Computed values

wurtzite-structure GaN with 8.33% of its cation sites occupied by In ((0001) film, -2% biaxial strain, Ga44In4N48 SQS cell, homogeneous polarization switching via the h-BN-like structure) was studied in LDA (remark: the same calculation in r2SCAN+rVV10 missed its lab check; real films switch at far lower fields), where its intrinsic coercive field from the path's steepest slope (forward) equals 55.7 MV/cm and its intrinsic coercive field from the path's steepest slope (backward) equals 55.2 MV/cm. polar orthorhombic (Pca21) Hf0.5Zr0.5O2 with Sr on 3.12% of the cation sites and compensating vacancies on 1.56% of the O sites ((111) film at 0% biaxial strain, one quasi-random Zr16Hf15SrO63 cell, uniform polarization reversal with the polar and spacer layers swapping roles) was studied in r2SCAN+rVV10 (remark: this method missed its lab check; real films switch at far lower fields), where its intrinsic coercive field from the path's steepest slope (forward) equals 11.4 MV/cm and its intrinsic coercive field from the path's steepest slope (backward) equals 10.4 MV/cm. Within LDA, polar orthorhombic (Pca21) Hf0.5Zr0.5O2 with Y on 12.5% of the cation sites and W on 6.25% of the cation sites (zero pressure, single Hf13Zr13Y4W2O64 SQS realization, uniform (no nucleation or domain walls) switching via Pbcm with through-plane O displacement past the cations) (remark: the same calculation in r2SCAN+rVV10 missed its lab check; real films switch at far lower fields) is found to have an intrinsic coercive field from the path's steepest slope (forward) of 20.7 MV/cm and an intrinsic coercive field from the path's steepest slope (backward) of 22.0 MV/cm. polar orthorhombic (Pca21) HfO2 with La on 6.25% of the cation sites and Ta on 6.25% of the cation sites ((001) film at 0% biaxial strain, one quasi-random Hf28La2Ta2O64 cell, uniform polarization reversal through the tetragonal structure) was studied in LDA (remark: the same calculation in r2SCAN+rVV10 missed its lab check; the tetragonal structure is distorted; real films switch at far lower fields), where its intrinsic coercive field from the path's steepest slope (forward) equals 13.1 MV/cm and its intrinsic coercive field from the path's steepest slope (backward) equals 14.9 MV/cm. Within PBEsol, wurtzite GaN with Be on 8.33% of the cation sites and Ti on 8.33% of the cation sites (stress-free, one quasi-random Ga40Be4Ti4N48 cell, uniform polarization reversal through the layered hexagonal structure) (remark: the same calculation in r2SCAN+rVV10 missed its lab check; real films switch at far lower fields) is found to have an intrinsic coercive field from the path's steepest slope (forward) of 29.6 MV/cm and an intrinsic coercive field from the path's steepest slope (backward) of 28.4 MV/cm. nitrogen-doped polar orthorhombic ZrO2 (space group Pca2_1), N on 3.12% of anion sites, compensating V_O on 1.56% of O sites ((111) film at 0% biaxial strain (Zr32O61N2 cell), homogeneous polar-to-reversed-polar path via tetragonal symmetry) was studied in r2SCAN (remark: the same calculation in r2SCAN+rVV10 missed its lab check; real films switch at far lower fields), where its intrinsic coercive field from the path's steepest slope (forward) equals 9.1 MV/cm and its intrinsic coercive field from the path's steepest slope (backward) equals 6.6 MV/cm. Within LDA, wurtzite-structure ZnO with 8.33% of its cation sites occupied by Ca ((0001) film, +2% biaxial strain, Zn44Ca4O48 SQS cell, homogeneous polarization switching via the h-BN-like structure) (remark: the same calculation in r2SCAN+rVV10 missed its lab check; real films switch at far lower fields) is found to have an intrinsic coercive field from the path's steepest slope (forward) of 18.8 MV/cm and an intrinsic coercive field from the path's steepest slope (backward) of 18.8 MV/cm. wurtzite AlN carrying Si on the cation sublattice at 4.17% site occupancy and C on the anion sublattice at 4.17% site occupancy (stress-free, single Al46Si2C2N46 special quasirandom structure, collective polarization reversal through the hexagonal-BN-like intermediate) was studied in r2SCAN+rVV10 (remark: this method missed its lab check; real films switch at far lower fields), where its intrinsic coercive field from the path's steepest slope (forward) equals 32.0 MV/cm and its intrinsic coercive field from the path's steepest slope (backward) equals 32.6 MV/cm. Within r2SCAN, polar orthorhombic (Pca21) Hf0.5Zr0.5O2 with Ba on 3.12% of the cation sites and compensating vacancies on 1.56% of the O sites ((001) film at +2% biaxial strain, one quasi-random Zr16Hf15BaO63 cell, uniform polarization reversal with the polar and spacer layers swapping roles) (remark: the same calculation in r2SCAN+rVV10 missed its lab check; real films switch at far lower fields) is found to have an intrinsic coercive field from the path's steepest slope (forward) of 17.5 MV/cm and an intrinsic coercive field from the path's steepest slope (backward) of 15.3 MV/cm. Sc-doped polar orthorhombic ZrO2 (Pca2₁) with Sc on 12.5% of cation sites and charge-compensating vacancies on 3.12% of O sites (Zr28Sc4O62 SQS (one configuration), (111) film strained biaxially by 0%, collective polarization reversal, anions crossing the cation planes, Pbcm-mediated) was studied in PBEsol (remark: the same calculation in r2SCAN+rVV10 missed its lab check; the polar phase is strongly distorted; real films switch at far lower fields), where its intrinsic coercive field from the path's steepest slope (forward) equals 18.4 MV/cm and its intrinsic coercive field from the path's steepest slope (backward) equals 16.9 MV/cm. Ba-doped polar orthorhombic Hf0.75Zr0.25O2 (Pca2₁) with Ba on 6.25% of cation sites and charge-compensating vacancies on 3.12% of O sites (zero pressure, single Hf23Zr7Ba2O62 SQS realization, uniform (no nucleation or domain walls) switching via Pbcm with through-plane O displacement past the cations) was studied in LDA (remark: the same calculation in r2SCAN+rVV10 missed its lab check; real films switch at far lower fields), where its intrinsic coercive field from the path's steepest slope (forward) equals 18.1 MV/cm and its intrinsic coercive field from the path's steepest slope (backward) equals 18.1 MV/cm. Within PBEsol, wurtzite ZnO with In on 8.33% of the cation sites and compensating vacancies on 4.17% of the cation sites (stress-free, one quasi-random Zn42In4O48 cell, uniform polarization reversal through the layered hexagonal structure) (remark: the same calculation in r2SCAN+rVV10 missed its lab check; real films switch at far lower fields) is found to have an intrinsic coercive field from the path's steepest slope (forward) of 13.1 MV/cm and an intrinsic coercive field from the path's steepest slope (backward) of 13.3 MV/cm. Within r2SCAN+rVV10, HfO2:Sn (Pca2₁, Sn on 6.25% of cation sites) (Hf30Sn2O64 SQS (one configuration), (001) film strained biaxially by +2%, collective polarization reversal, anions crossing the cation planes, Pbcm-mediated) (remark: this method missed its lab check; real films switch at far lower fields) is found to have an intrinsic coercive field from the path's steepest slope (forward) of 16.5 MV/cm and an intrinsic coercive field from the path's steepest slope (backward) of 16.6 MV/cm. polar orthorhombic (Pca21) Hf0.5Zr0.5O2 with Y on 6.25% of the cation sites and H on 3.12% of the anion sites (stress-free, one quasi-random Hf15Zr15Y2O62H2 cell, uniform polarization reversal with the polar and spacer layers swapping roles) was studied in r2SCAN (remark: the same calculation in r2SCAN+rVV10 missed its lab check; another path to the same state is lower; real films switch at far lower fields), where its intrinsic coercive field from the path's steepest slope (forward) equals 14.3 MV/cm and its intrinsic coercive field from the path's steepest slope (backward) equals 10.4 MV/cm. wurtzite Zn0.67Mg0.33O with Li on 4.17% of the cation sites and compensating vacancies on 2.08% of the O sites (stress-free, single Zn30Mg16Li2O47 special quasirandom structure, collective polarization reversal through the hexagonal-BN-like intermediate) was studied in LDA (remark: the same calculation in r2SCAN+rVV10 missed its lab check; real films switch at far lower fields), where its intrinsic coercive field from the path's steepest slope (forward) equals 10.5 MV/cm and its intrinsic coercive field from the path's steepest slope (backward) equals 9.7 MV/cm. Mg-doped polar orthorhombic (Pca2_1) Hf0.5Zr0.5O2 with Mg on 3.12% of cation sites, compensating vacancies on 1.56% and uncompensated vacancies on 1.56% of the O sites (σ = 0, Zr16Hf15MgO62 SQS (one configuration), homogeneous P reversal through P4_2/nmc) was studied in LDA (remark: the same calculation in r2SCAN+rVV10 missed its lab check; real films switch at far lower fields), where its intrinsic coercive field from the path's steepest slope (forward) equals 9.0 MV/cm and its intrinsic coercive field from the path's steepest slope (backward) equals 10.2 MV/cm.